Calculated properties

* hexagonal Rh<sub>3</sub>Sm<sub>7</sub> [P6<sub>3</sub>mc]: PBE mass density 8.26 g cm⁻³, energy above the convex hull of competing phases -1 meV per atom, total DOS at the Fermi energy 0.93 per eV per atom
* SrMnP2 [P21/m]: r2SCAN mass density 3.93 g cm⁻³, energy of cohesion 3.93 eV atom⁻¹
* Zr4CdGa2 [Cmmm]: r2SCAN mass density 7.36 g cm⁻³, energy above the convex hull of competing phases 51 meV per atom, energy of cohesion 4.64 eV atom⁻¹, total DOS at the Fermi energy 0.53 per eV per atom
* tetragonal Ga<sub>2</sub>Co<sub>2</sub>Mn<sub>4</sub>B [I4/mmm]: r2SCAN mass density 7.33 g cm⁻³, energy of cohesion 4.00 eV atom⁻¹, total DOS at the Fermi energy 0.412 per eV per atom
* rhombohedral Ir<sub>2</sub>InBiS<sub>6</sub> [R3], NM calculation: r2SCAN mass density 7.25 g cm⁻³, energy of cohesion 4.14 eV atom⁻¹
* monoclinic V<sub>2</sub>CrO<sub>5</sub> [Cc]: r2SCAN+U mass density 4.78 g cm⁻³
* cubic BiRbCs<sub>2</sub>Cl<sub>6</sub> [Fm-3m]: r2SCAN+rVV10 mass density 3.43 g cm⁻³, energy above the convex hull of competing phases 49 meV per atom, energy of cohesion 3.19 eV atom⁻¹
* Ca2P2S6 [P21/c]: r2SCAN mass density 2.50 g cm⁻³, energy above the convex hull of competing phases -126 meV per atom, energy of cohesion 4.11 eV atom⁻¹
* SrSnTe2 [P212121]: PBE mass density 5.25 g cm⁻³, energy above the convex hull of competing phases 15 meV per atom, energy of cohesion 3.41 eV atom⁻¹
* orthorhombic IrY<sub>2</sub>Ge<sub>4</sub> [Amm2]: r2SCAN mass density 7.73 g cm⁻³, energy of cohesion 5.11 eV atom⁻¹, total DOS at the Fermi energy 0.53 per eV per atom
* triclinic LuNaP<sub>2</sub>S<sub>6</sub> [P-1]: r2SCAN mass density 3.37 g cm⁻³, energy above the convex hull of competing phases -26 meV per atom, energy of cohesion 4.04 eV atom⁻¹
* (PCl3)(P4O9) [R3]: r2SCAN+D4 mass density 2.03 g cm⁻³, energy above the convex hull of competing phases 74 meV per atom
* tetragonal Th<sub>4</sub>Y<sub>4</sub>La<sub>3</sub> [I4/mmm]: PBEsol mass density 8.16 g cm⁻³, total DOS at the Fermi energy 1.62 per eV per atom
* La3MgO [Pm-3m]: r2SCAN mass density 5.65 g cm⁻³, energy above the convex hull of competing phases -33 meV per atom, energy of cohesion 4.58 eV atom⁻¹, total DOS at the Fermi energy 0.71 per eV per atom
* orthorhombic PdBaF<sub>4</sub> [Cmc2<sub>1</sub>]: r2SCAN mass density 5.42 g cm⁻³, energy above the convex hull of competing phases 14 meV per atom, energy of cohesion 4.41 eV atom⁻¹ [observed: PdBaF4 (KBrF4 type, I4/mcm): density = 5.17 g/cm³ (pycnometry)]
* Co6NiIr [Fm-3m]: r2SCAN mass density 10.96 g cm⁻³, energy above the convex hull of competing phases 24 meV per atom, energy of cohesion 5.00 eV atom⁻¹, total DOS at the Fermi energy 0.75 per eV per atom
* monoclinic Be<sub>3</sub>MgSi<sub>4</sub>N<sub>8</sub> [P2<sub>1</sub>]: PBEsol mass density 3.22 g cm⁻³
* tetragonal ZnMnKSb<sub>2</sub> [I-4m2]: r2SCAN mass density 4.77 g cm⁻³, energy above the convex hull of competing phases 26 meV per atom, energy of cohesion 2.51 eV atom⁻¹, total DOS at the Fermi energy 0.22 per eV per atom
* cubic IrTaSb [F-43m]: PBE mass density 13.43 g cm⁻³, energy above the convex hull of competing phases 259 meV per atom, energy of cohesion 6.24 eV atom⁻¹, total DOS at the Fermi energy 1.69 per eV per atom
* KNaSmNbO5 [P4/nmm]: HSE06 mass density 4.79 g cm⁻³, energy above the convex hull of competing phases -17 meV per atom
* RbInSn2Se6 [P1]: r2SCAN+rVV10 mass density 4.83 g cm⁻³, energy above the convex hull of competing phases 9 meV per atom, energy of cohesion 3.37 eV atom⁻¹ [observed: RbInSn2Se6 (trigonal): density = 4.832 g/cm³ (single crystal, calculated from X-ray cell)]
* orthorhombic CaSiO<sub>4</sub>H<sub>2</sub> [Fdd2]: r2SCAN+rVV10 mass density 2.88 g cm⁻³, energy above the convex hull of competing phases 95 meV per atom, energy of cohesion 5.28 eV atom⁻¹ [observed: CaSiO2.5(OH)(H2O)0.5 (alloy, suolunite, Fdd2): density = 2.707 g/cm³ (X-ray density)]
* RhCu2 [P-3m1], no spin: r2SCAN mass density 10.25 g cm⁻³, energy of cohesion 4.37 eV atom⁻¹, total DOS at the Fermi energy 0.677 per eV per atom
* monoclinic Bi<sub>4</sub>Na<sub>5</sub>Se<sub>9</sub> [C2/m]: r2SCAN+rVV10 mass density 5.89 g cm⁻³, energy above the convex hull of competing phases 36 meV per atom, energy of cohesion 3.07 eV atom⁻¹, total DOS at the Fermi energy 0.48 per eV per atom
* orthorhombic RhYGe<sub>2</sub> [Immm]: PBE mass density 7.31 g cm⁻³, energy above the convex hull of competing phases -12 meV per atom, energy of cohesion 5.19 eV atom⁻¹, total DOS at the Fermi energy 0.29 per eV per atom
* orthorhombic MnCuKS<sub>2</sub> [Cmmm]: PBE mass density 3.63 g cm⁻³, energy above the convex hull of competing phases 27 meV per atom, energy of cohesion 3.64 eV atom⁻¹
* orthorhombic magnesium selenate (MgSeO<sub>4</sub>) [Pnma]: r2SCAN mass density 3.73 g cm⁻³, energy above the convex hull of competing phases -68 meV per atom, energy of cohesion 4.17 eV atom⁻¹
* RbCl [Pm-3m]: r2SCAN+U+rVV10 mass density 3.42 g cm⁻³ [observed: RbCl (Fm-3m): density = 2.82 g/cm³ (298 K)]
* tetragonal Nb<sub>4</sub>O<sub>5</sub> [I-4m2]: r2SCAN mass density 6.77 g cm⁻³, energy of cohesion 6.81 eV atom⁻¹, total DOS at the Fermi energy 0.23 per eV per atom
* orthorhombic CeBC [Cmcm]: r2SCAN mass density 6.62 g cm⁻³, energy of cohesion 6.40 eV atom⁻¹, total DOS at the Fermi energy 0.56 per eV per atom
* trigonal TaHfLaO<sub>6</sub> [P312]: PBE mass density 7.51 g cm⁻³, energy above the convex hull of competing phases 28 meV per atom, energy of cohesion 7.45 eV atom⁻¹
* orthorhombic In<sub>3</sub>Rh<sub>4</sub>Ce [Cmmm]: PBE mass density 10.34 g cm⁻³, energy above the convex hull of competing phases 6 meV per atom, energy of cohesion 4.79 eV atom⁻¹, total DOS at the Fermi energy 0.94 per eV per atom